r²SCAN gives the (0001) surface of Mg3Bi2 (space group R-3c) (11.5 Å film) a surface energy γ of 0.4 J/m2.

HSE06 predicts that the (11-20) surface of LiAuH2 (space group R-3m) (7.8 Å film) has a surface energy γ of 0.3 J/m2.